Calculated properties

Q: What does HSE06 give for Ba3SnN (space group P63/mmc)?
A: The DOS within ~0.2 eV of E$_{F}$ is 0.818 states/eV per atom.

Task: estimate the HSEsol+SOC result for a (110)-oriented cubic Cs$_{2}$KInCl$_{6}$ surface (space group No. 225) (7.7 Å film) (remark: doubtful: it includes the strain energy of another functional's geometry).
Answer: surface energy per unit area 0.15 J/m2

Task: estimate the r²SCAN result for a Ni-for-Ge substitution (NiGe) in alpha-quartz germanium(IV) oxide (1 in 9).
Answer: substitutional energy 4.94 eV

Q: What does r²SCAN+rVV10 give for neutral F at an interstitial site (F$_\text{i}$) in monoclinic sodium orthothioborate (Na$_{3}$BS$_{3}$) (space group No. 15) (28-atom cell, from the pure elements)?
A: The formation energy is -1.76 eV.

Q: What does r²SCAN give for a neutral missing Pd atom (VPd) (site 1 of 3) in orthorhombic SrPd$_{4}$Si (space group No. 51) (24-atom cell, from the pure elements)?
A: The formation energy is 1.55 eV.

Task: estimate the r²SCAN result for neutral H at an interstitial site (H$_\text{i}$) in hexagonal Zr$_{4}$AuSnC$_{2}$ (space group No. 187) (32-atom cell).
Answer: largest displacement magnitude among host-lattice atoms 0.173 angstrom

Task: estimate the PBEsol+DMFT result for an atomically thin sheet of trigonal nickel diselenide (NiSe$_{2}$) (space group No. 164) (2 layers).
Answer: maximum dynamically screened moment of a d shell in the paramagnetic state 0.080 Bohr magnetons, largest instantaneous d-electron local moment 1.094 Bohr magnetons and QP mass enhancement 1.136

Q: What does LDA give for a Rh-for-Sn substitution (RhSn) in stannite-type copper cadmium tin selenide (1 in 4) (remark: doubtful: it includes the strain energy of another functional's geometry)?
A: The substitutional energy is 1.43 eV.

Q: What does r²SCAN give for the (100) surface of YIr3 (space group C2/m) (4.3 Å film)?
A: The surface energy per unit area is 2.12 J/m2.

Q: What does rVV10 give for trigonal Mn$_{2}$CoO$_{6}$ (space group No. 162)?
A: The DOS within ~0.2 eV of E$_{F}$ is 0.284 states/eV per atom, the degree of spin polarisation around E$_{F}$ is 99.48 % and the largest atomic spin magnetic moment is 2.494 Bohr magnetons.

Q: What does rev-vdW-DF2 give for neutral Cu at an interstitial site (Cu$_\text{i}$) in tetragonal Si$_{11}$C (space group No. 115) (48-atom cell)?
A: The DOS within ~0.4 eV of E$_{F}$ is 0.117 states/eV per atom.

Task: estimate the HSE06 result for a neutral missing Mn atom (VMn) in monoclinic Mn$_{2}$SCl$_{2}$ (space group No. 12) (30-atom cell).
Answer: computed max. energy gap near E$_{F}$ 1.786 eV, computed electronic gap between occupied and empty levels 0.978 eV, total spin moment per cell 3 Bohr magnetons and largest atomic spin magnetic moment 4.513 Bohr magnetons